First-principles data

SbB2N3 (P63/m, no. 176) / r2SCAN+SOC / DOS near EF (about ±0.4 eV): 0.470 states/eV per atom
PuB2C (R-3m, no. 166), (10-10) plane strained biaxially by +4.5%, remaining dimensions unchanged / GGA-PBEsol / DOS near EF (about ±0.4 eV): 1.428 states/eV per atom / spin polarisation near the Fermi level: 82.04 % / largest atomic spin magnetic moment: 4.452 μB / energy relative to the unstrained structure: 51.80 meV/atom / average in-plane normal stress (+ tensile, − compressive): 15.19 GPa
La3Pd4Cd4 (Immm, no. 71) / HSE / DOS near EF (about ±0.4 eV): 0.483 states/eV per atom
ZrTiMn2Co2 (Imm2, no. 44) / r²SCAN (remark: doubtful) / DOS near EF (about ±0.4 eV): 0.907 states/eV per atom / spin polarisation near the Fermi level: -9.20 % / largest atomic spin magnetic moment: 2.330 μB
Mo2WIn3O12 (C2/m), on the lattice of Mo2WAl3O12 / r²SCAN / DOS near EF (about ±0.4 eV): 0.197 states/eV per atom
HfCo8 (I4/mmm, no. 139), ferromagnetic (001) planes stacked antiferromagnetically / GGA-PBEsol / DOS near EF (about ±0.4 eV): 2.077 states/eV per atom / largest atomic spin magnetic moment: 0.390 μB / ΔE vs. the FM-initialized calculation: 124.0 meV per Co atom
InGa6N4As3 (R3m, no. 160), biaxial ε∥ = -0.5%, (0001) plane / GGA-PBEsol / DOS near EF (about ±0.4 eV): 0.127 states/eV per atom / energy relative to the unstrained structure: 0.434 meV/atom / average in-plane normal stress (+ tensile, − compressive): -0.940 GPa
Fe5Zn2Si (Cmmm) / HSE (remark: not the ground state) / DOS near EF (about ±0.4 eV): 0.317 states/eV per atom / spin polarisation near the Fermi level: -15.98 % / largest atomic spin magnetic moment: 2.909 μB
Ni5In2 (Cccm, no. 66), biaxial ε∥ = +3%, (001) plane / LDA / DOS near EF (about ±0.4 eV): 1.111 states/eV per atom
Ag8In3Sn (R3m, no. 160), uniaxial strain ∥ [0001]: +3%, transverse dimensions constant / TASK / DOS near EF (about ±0.4 eV): 0.326 states/eV per atom
HfCuPb (Pnma, no. 62), biaxial ε∥ = -2%, (100) plane / WC / DOS near EF (about ±0.4 eV): 0.542 states/eV per atom
TaPt3Se8 (C2/m, no. 12), uniaxial strain ∥ [001]: +1.6%, transverse dimensions constant / r²SCAN / DOS near EF (about ±0.4 eV): 0.266 states/eV per atom
Rb2NaTa3S9 (P-3m1, no. 164) / r²SCAN / DOS near EF (about ±0.4 eV): 0.284 states/eV per atom
SnCdGe2As4 (P1, no. 1) / LDA / DOS near EF (about ±0.4 eV): 0.227 states/eV per atom
TiVO4 (Pmn21, no. 31) / TM / DOS near EF (about ±0.4 eV): 0.265 states/eV per atom / spin polarisation near the Fermi level: 98.79 % / largest atomic spin magnetic moment: 1.031 μB
ZrCr2AlC2 (P63/mmc, no. 194) / r2SCAN+rVV10 / DOS near EF (about ±0.4 eV): 0.419 states/eV per atom / spin polarisation near the Fermi level: 44.29 % / largest atomic spin magnetic moment: 1.945 μB